According to HSE06, As substituting for O in baddeleyite (ZrO2) (charge +2, spin 1/2, on the O site with 3 Zr at a mean 2.09 Å, about C1 symmetry, nucleus: Zr with 6 O at 2.05 to 2.21 Å and 1 As at 2.58 Å, 2.58 Å from the atom with the most spin) (remark: this charge is never the stable one; the isotropic part lacks core polarization) has an axial ⁹¹Zr hyperfine coupling b (A∥ = a + 2b) of -5.59 MHz. According to r2SCAN on HSE06 geometries, Cu substituting for Hf in ordered Hf0.5Zr0.5O2 (Pc) (polar orthorhombic phase, Hf and Zr in alternate (001) planes, charge -1, spin 1, about C1 symmetry, nucleus: Zr with 7 O at 2.04 to 2.28 Å, 3.5 Å from the atom with the most spin) (remark: hardly checked against measurements for such a metal; the isotropic part lacks core polarization; in a test radical the isotropic part was over 25% off the all-electron value) has an axial ⁹¹Zr hyperfine coupling b (A∥ = a + 2b) of -1.48 MHz.